DFT results

[r2SCAN] MoIrZn2 [P4mm]: mean Bader charge (Mo) = 0.63 e, mean Bader charge (Ir) = -0.81 e, mean Bader charge (Zn) = 0.09 e
[r2SCAN] Ti2TaW6 [C2/m]: mean Bader charge (Ti) = 1.22 e, mean Bader charge (Ta) = 0.47 e, mean Bader charge (W) = -0.49 e
[r2SCAN] Y4Ru3In [P4/mmm]: mean Bader charge (Y) = 1.52 e, mean Bader charge (Ru) = -1.69 e, mean Bader charge (In) = -1.00 e
[r²SCAN+rVV10] Na4LiBr5 [R-3m]: mean Bader charge (Na) = 0.87 e, mean Bader charge (Li) = 0.92 e, mean Bader charge (Br) = -0.88 e